{"formula": "Si0.5Ge0.5(100)(2×1) with one F per dimer atom", "case": "etch step (*Si)GeF3 + HF(g) → *SiH + GeF4(g) (HF breaking the last Ge-Si back bond; once the site has reacted with 2 F2), initial Ge site coordination: 3 F at 1.70/1.74/1.75 Å + 1 Si at 2.38 Å, A_cell = 1.22 nm²", "xc": "transition-state theory on rev-vdW-DF2//r²SCAN+rVV10", "remark": "r2SCAN+rVV10 missed its lab check on barriers; one random arrangement of the alloy", "log10 of the rate of crossing the barrier in s⁻¹ (from the gas at 1 Torr, per free site, 25 °C)": -24.4, "log10 of the rate of crossing the barrier in s⁻¹ (from the gas at 1 Torr, per free site, 250 °C)": -12.8, "log10 of the rate of crossing the barrier in s⁻¹ (from the gas at 1 Torr, per free site, 600 °C)": -6.5, "log10 of the rate constant of crossing the barrier in s⁻¹ (from the adsorbed state, 25 °C)": -18.3, "log10 of the rate constant of crossing the barrier in s⁻¹ (from the adsorbed state, 250 °C)": -5.1}
{"formula": "gas-phase dissociation IrMe → Ir + CH3", "xc": "PBE0-D3(BJ)//ωB97X-D3(BJ)", "remark": "not checked against measurements", "bond dissociation energy at 0 K [eV]": 2.76}
{"formula": "HZO", "sg": "P21, No. 4", "case": "interstitial aluminum atom, ordered alloy", "xc": "HSE", "distance from the Al atom to its nearest neighbour, O (charge +3) [Å]": 1.80, "distance from the Al atom to its nearest neighbour, O (charge +2) [Å]": 1.83, "distance from the Al atom to its nearest neighbour, O (charge +1) [Å]": 1.80, "distance from the Al atom to its nearest neighbour, O (charge 0) [Å]": 1.81, "distance from the Al atom to its nearest neighbour, O (charge -1) [Å]": 1.83}
{"formula": "AlH2Cl(ads) on Al3Ta(110) with Al termination", "xc": "rev-vdW-DF2", "remark": "this method missed its lab check", "adsorption energy (negative if bound) [eV]": -2.11, "formation energy (against Al(s), HCl(g) and H2(g)) [eV]": -2.29}
{"formula": "elementary step 1,3-cyclohexadiene* → cyclo[CH2CHCHCHCHCH]* + H* over Ir(111)", "case": "chd: 1,3-cyclohexadiene", "xc": "r²SCAN+rVV10//rev-vdW-DF2", "remark": "the same calculation in rev-vdW-DF2 missed its lab check", "activation barrier from the adsorbed reactant [eV]": 0.40, "energy of the transition state relative to the gas-phase reactant [eV]": -2.56}
{"formula": "La3HfSb5 (lanthanum hafnium antimonide)", "sg": "P63/mcm, No. 193", "case": "r2SCAN-relaxed structure", "xc": "r²SCAN + SOC + Boltzmann transport with a constant mean free path", "remark": "the same calculation in r2SCAN missed its lab check; without dispersion, so weakly bound layers or chains may lie too far apart; may not be converged; so anisotropic that a polycrystal's value can lie far from the mean", "ordinary weak-field Hall coefficient at 295 K (negative if electron-like) (field along a) [×10⁻¹⁰ m³/C]": 11.2, "ordinary weak-field Hall coefficient at 295 K (negative if electron-like) (field along c) [×10⁻¹⁰ m³/C]": 26.7, "ordinary weak-field Hall coefficient at 295 K (negative if electron-like) (averaged over directions) [×10⁻¹⁰ m³/C]": 16.4}
{"formula": "single oxygen atom substituted into the rhodium lattice 2.2 Å beneath the (111) face", "case": "O does not stay on-site when relaxed", "xc": "RPBE on rescaled rev-vdW-DF2 geometries", "remark": "the same calculation in rev-vdW-DF2 missed its lab check on pure metals", "substitution energy (O taken from gaseous H2O minus H2, Rh returned to solid Rh) [eV]": 3.63, "segregation energy (from the like site 4.3 Å deep, negative if this site is favored) [eV]": -0.30}
{"formula": "bare amorphous HfO2", "case": "etch step *Hf + *OH + HF(g) → *Hf-F + H2O(g) (HF turning OH into H2O; once the site has reacted with 1 HF), 1.19 nm² cell", "xc": "transition-state theory on r²SCAN+rVV10", "remark": "not checked against measurements; one patch of a glass that a learned potential made; the products lie above the transition state", "log10 of the rate constant of crossing the barrier in s⁻¹ (from the adsorbed state, 25 °C)": 10.4, "log10 of the rate constant of crossing the barrier in s⁻¹ (from the adsorbed state, 250 °C)": 11.3, "log10 of the rate constant of crossing the barrier in s⁻¹ (from the adsorbed state, 600 °C)": 11.7}
{"formula": "t-ZrO2:Sm (P42/nmc) with 12.5% Sm on the cation sublattice and 3.12% charge-compensating V_O on the O sublattice", "case": "stress-free, Zr28Sm4O62 SQS supercell, one configuration", "xc": "HSE", "remark": "not checked against measurements; the tetragonal cell is distorted, and is tetragonal only on average", "shortest edge of the pseudocubic cell [Å]": 5.146, "middle edge of the pseudocubic cell [Å]": 5.147, "longest edge of the pseudocubic cell [Å]": 5.174}
{"formula": "a-SiO2 (4.1 OH/nm²)", "case": "reaction O-[C3H9Si]* + WCl5 → O-WCl4* + [C3H9Si]Cl at a full inhibitor layer of (dimethylamino)trimethylsilane (bound by SiMe3(NMe2) + H* → SiC3H9* + C2H7N; 2.8 per nm²), slab cell with a surface area of 1.45 nm²", "xc": "optB88-vdW//r²SCAN+rVV10", "remark": "not checked against measurements; one patch of a glass that a learned potential made; the slab has a lower form", "transition-state energy (relative to the separated reactants) [eV]": 1.14, "activation barrier (from the adsorbed state) [eV]": 1.87, "reaction energy (from the separated reactants to the adsorbed products) [eV]": 0.37, "reaction energy (from the separated reactants to the separated products) [eV]": 0.11}
{"formula": "bare Mo(110)", "case": "inhibitor layer of ethanethiol (bound by EtSH → C2H5S* + ½ H2), 1.54 nm² cell", "xc": "optB88-vdW//r²SCAN+rVV10", "remark": "r2SCAN+rVV10 missed its lab check on layers' densities and losses", "reaction energy per added molecule (from 0 to 0.7 per nm²) [eV]": -2.63, "reaction energy per added molecule (from 0.7 to 1.3 per nm²) [eV]": -2.61, "reaction energy per added molecule (from 1.3 to 2.6 per nm²) [eV]": -2.56, "reaction energy per added molecule (from 2.6 to 3.3 per nm²) [eV]": -2.48, "reaction energy per added molecule (from 3.3 to 4.6 per nm²) [eV]": -2.36, "reaction energy per added molecule (from 4.6 to 5.2 per nm²) [eV]": -2.07}
{"formula": "copper", "sg": "Fm-3m, No. 225", "case": "Hf substituting for Cu at an intrinsic stacking fault (ISF) on (111)", "xc": "PBEsol on r²SCAN geometries", "remark": "not checked against measurements", "segregation energy (on the site nearest the fault plane, negative if bound) [eV]": -0.035}
{"formula": "gaseous InH(OH2)", "case": "name: aquahydridoindium", "xc": "ωB97X-D3(BJ)", "In-H distance (center to ligand) [Å]": 1.880, "In-O distance [Å]": 2.654, "H-In-O angle [degrees]": 70}
{"formula": "dinickel silicide", "sg": "Pnma, No. 62", "case": "Si-rich by 0.2 at.%", "xc": "RPBE + dilute-defect thermodynamics", "remark": "the same calculation in r2SCAN missed its lab check on diffusion in compounds", "effective activation energy at 300 °C of diffusion by the Ni vacancy, formation plus migration (along c) [eV]": 0.99, "effective activation energy at 300 °C of diffusion by the Si antisite-vacancy pair, formation plus migration (along c) [eV]": 0.94, "effective activation energy at 300 °C of diffusion by the Ni interstitial, formation plus migration (along c) [eV]": 4.06, "effective activation energy at 300 °C of diffusion by the Si interstitial, formation plus migration (along c) [eV]": 3.07}
{"formula": "CHNH* → CH* + NH* on Si-terminated IrSi(011) (b < a < c)", "xc": "harmonic transition-state theory on rev-vdW-DF2", "remark": "this method missed its lab check on barriers", "log10 of the forward rate constant in s⁻¹ (200 °C)": -4.6, "log10 of the forward rate constant in s⁻¹ (300 °C)": -1.5, "log10 of the forward rate constant in s⁻¹ (400 °C)": 0.6, "log10 of the backward rate constant in s⁻¹ (300 °C, per site at unit coverages)": 10.9}
{"formula": "Si(111) capped by a monolayer of H, one on each topmost Si", "case": "etch step (*Si)3SiF + HCl(g) → (*Si)2SiClF + *SiH (HCl breaking the Si-Si back bond), A = 1.15 nm² per surface cell", "xc": "HSE06-D3(BJ)//r²SCAN+rVV10", "remark": "not checked against measurements", "adsorption energy before reaction (negative if bound) [eV]": -0.25, "reaction energy (from the separated reactants to the product) [eV]": -0.14}
{"formula": "the reaction CHC* → C2* + H* on Ni/Si-terminated NiSi(010) (axes b < a < c)", "xc": "rev-vdW-DF2", "remark": "not checked against measurements; the surface itself rearranges", "reaction energy (each species adsorbed separately) [eV]": 0.37}
{"formula": "a-In-Zn-O (cation ratio In:Zn = 1:5)", "case": "H atom (neighbours Zn at 1.58 Å (which has 3 O), Zn at 1.90 Å (4 O); nearest O at 2.49 and 2.51 Å) at interstitial H (charge -1; as H on metal; nearest metals Zn at 1.6 Å, Zn at 1.9 Å, Zn at 2.4 Å, Zn at 2.4 Å and Zn at 2.9 Å)", "xc": "HSE06 on r²SCAN geometries", "remark": "such values missed their lab check, which had only other elements; a learned potential made the glass; usually not the lowest form at this charge", "quadrupole coupling C_Q of ²H [MHz]": 0.066, "field-gradient asymmetry η": 0.20}
{"formula": "gas-phase dissociative ionization e⁻ + InMe2(hfac) → InMe(hfac) + CH3⁺ + 2 e⁻", "case": "hfac: hexafluoroacetylacetonato", "xc": "PBE0-D3(BJ)//ωB97X-D3(BJ)", "remark": "not checked against measurements", "thermochemical threshold energy at 0 K [eV]": 12.71}
{"formula": "interstitial H in amorphous Ga-Zn oxide (Ga:Zn = 1:5)", "case": "150-atom sample no. 5, Fermi level at the conduction band minimum, against ½H2", "xc": "DD-PBE0", "remark": "a learned potential made the glass; not checked against measurements; includes a lasting rearrangement of the glass", "formation energy at the most stable site (charge -1, as a hydroxyl beside two trapped electrons) [eV]": -0.38}
{"formula": "SiH4 adsorbed on a fluorinated α-Al2O3(1-102) surface bearing 8.2 terminal F/nm² and 8.2 bridging F/nm²", "case": "adsorbed without dissociation, 0.82/nm²", "xc": "r²SCAN+rVV10", "remark": "not checked against measurements; the surface is metastable, as it has a lower form", "adsorption energy (negative if bound) [eV]": -0.22}
{"formula": "bare Ta(110)", "case": "ordered monolayer of the carboxylic acid C5H10O2 (R-COOH → RCOO* + ½ H2, R = butyl), 4.35 molecules per nm², 1 per cell", "xc": "rev-vdW-DF2", "remark": "this kind of calculation missed its lab check; such tilts were far too large; a carboxylate has bent over, and binds through its carbon too", "tilt of the tails from the surface normal [degrees]": 46}
{"formula": "clean (001) surface of C54-TiSi2", "case": "reaction Hf(NMe2)4 → C8H23HfN4* + H* (by C-H scission; Hf(NMe2)4 = tetrakis(dimethylamido)hafnium) at a full inhibitor layer of (dimethylamino)trimethylsilane (bound by SiMe3(NMe2) → SiC3H9* + C2H6N*; 1.3 per nm²), supercell area 1.57 nm², p_gas = 10 Pa", "xc": "transition-state theory on rev-vdW-DF2//r²SCAN+rVV10", "remark": "not checked against measurements; assumes that the H is carried off; the slab has a lower form; with estimated vibrations", "log10 of the net rate per site in s⁻¹, ignoring competing reactions (150 °C)": -12.1, "log10 of the net rate per site in s⁻¹, ignoring competing reactions (250 °C)": -11.2, "log10 of the net rate per site in s⁻¹, ignoring competing reactions (350 °C)": -10.5}
{"formula": "reaction Ru(dmpd)2* → Ru(CH3C(CH)CHC(CH2)CH3)(dmpd)* + H* on Ru(0001)", "case": "dmpd: 2,4-dimethylpentadienyl", "xc": "rev-vdW-DF2", "remark": "this method missed its lab check; the barrier may be too low, as DFT didn't follow the whole path; no saddle, as the path falls straight to the products; the top lies below the separated reactants or products", "energy of the proposed path's top above the adsorbed reactant [eV]": -0.03, "energy of the proposed path's top relative to the gas-phase reactant [eV]": -1.14}
{"formula": "aqueous cleavage of the Si-N bond of Si(OH)2-NH in the ring Si(OH)2NH(SiH2NH)3 (a cluster model of silicon nitride) by F⁻", "case": "3 extra explicit H2O, [etchant] = 1 M, associative pathway", "xc": "PBE0-D3(BJ)/SMD//B3LYP-D4", "remark": "this method missed its lab check", "Gibbs energy of the reactant complex relative to the separated reactants (25 °C) [kJ/mol]": 17.3, "Gibbs energy of the first transition state relative to the separated reactants (Si-F forms, 25 °C) [kJ/mol]": 44.9, "Gibbs energy of the first intermediate relative to the separated reactants (adduct, 25 °C) [kJ/mol]": 35.3, "Gibbs energy of the second transition state relative to the separated reactants (H transfer, 25 °C) [kJ/mol]": 76.2, "Gibbs energy of the second intermediate relative to the separated reactants (adduct, 25 °C) [kJ/mol]": 75.4, "Gibbs energy of the third intermediate relative to the separated reactants (adduct, 25 °C) [kJ/mol]": 71.4}
{"formula": "gas-phase dissociation InCl3(thf)⁻ (in loosely held pieces) → InCl3⁻ + THF", "case": "thf: tetrahydrofuran", "xc": "ωB97M-V//ωB97X-D3(BJ)", "remark": "not checked against measurements", "dissociation energy at 0 K [eV]": 0.30}
{"formula": "cobalt monosilicide", "sg": "P213, No. 198", "case": "hafnium on the silicon site", "xc": "GGA-PBEsol", "remark": "not checked against measurements", "formation energy relative to that of Hf's most stable site (extreme Co-rich limit, where a native defect costs no energy) [eV]": 0.00, "formation energy relative to that of Hf's most stable site (extreme Si-rich limit, where a native defect costs no energy) [eV]": 0.08, "formation energy relative to that of Hf's most stable site (chemical potentials midway between their two extremes) [eV]": 0.00}
{"formula": "polar orthorhombic (Pca21) ZrO2 with Sc on 6.25% of the cation sites and compensating vacancies on 1.56% of the O sites", "case": "(111) film at +3% biaxial strain, one quasi-random Zr30Sc2O63 cell, uniform polarization reversal through the tetragonal structure", "xc": "DFT-LDA", "remark": "not checked against measurements; the polar phase is strongly distorted; the tetragonal structure is distorted", "energy of the reversed state relative to the start, with the dopants left in place [meV per formula unit]": 10.0, "spontaneous polarization (half the charge switched along c) [μC/cm²]": 41.6}
{"formula": "amorphous indium gallium zinc oxide with an atomic ratio of In:Ga:Zn = 5:1:6", "case": "O atom (neighbours Ga at 1.82 Å (which has 4 O), Zn at 1.90 Å (4 O), In at 2.16 Å (5 O); 2.71 Å from the defect) at interstitial H (charge -1; as H on metal; nearest metals Zn at 1.7 Å, Zn at 1.7 Å, Ga at 2.8 Å, Zn at 3.0 Å and In at 3.1 Å)", "xc": "r²SCAN", "remark": "such values missed their lab check; a learned potential made the glass; usually not the lowest form at this charge", "quadrupole coupling C_Q of ¹⁷O [MHz]": -4.67, "field-gradient asymmetry η": 0.86}
{"formula": "lutetium-doped wurtzite AlN (16.7% of cation sites)", "case": "single-domain (0001) epitaxial film, -2% biaxial strain, alloy modeled by one Al40Lu8N48 SQS", "xc": "GGA-PBEsol", "remark": "not checked against measurements", "piezoelectric constant e33 [C/m²]": 1.41, "piezoelectric constant e31 [C/m²]": -0.76, "piezoelectric constant e15 [C/m²]": -0.49, "piezoelectric constant e31,f of a clamped film [C/m²]": -1.32}
{"formula": "fluorinated bixbyite In2O3(111), with 3.4 F per nm²", "case": "ligand transfer F* + Si(CH3)3(NMe2) → NMe2* + SiF(CH3)3, which hands NMe2 to a top In atom (originally bonded to 3 O and 3 F), 1.78 nm² cell", "xc": "rev-vdW-DF2//r²SCAN+rVV10", "remark": "not checked against measurements; the product has a lower form", "reaction energy (from the separated reactants to the separated products) [eV]": 0.17}
{"formula": "a-InGaZnO4", "case": "Zn atom (bonded to 3 O; to 4 O without the defect; 1.73 Å from the defect) at an O vacancy (charge 0; the missing O was bonded to 1 In, 1 Ga and 2 Zn; nearest metals Ga at 1.5 Å, Zn at 1.7 Å, In at 2.3 Å, Zn at 2.6 Å and Zn at 3.3 Å)", "xc": "r²SCAN", "remark": "such values missed their lab check; a learned potential made the glass", "quadrupole coupling C_Q of ⁶⁷Zn [MHz]": 11.6, "field-gradient asymmetry η": 0.70}